Computed values

According to GGA-PBEsol, CoPt2Cu2 (space group P-3m1) has a lattice constant a of 2.665 angstrom, a cell length c of 10.52 angstrom, a mass per unit volume of 14.79 g/cm3, an average nearest-neighbor distance of 2.561 angstrom, a minimum distance from Pt to its nearest neighbors of 2.603 angstrom and a maximum distance from Pt to its first-shell neighbors of 2.665 angstrom.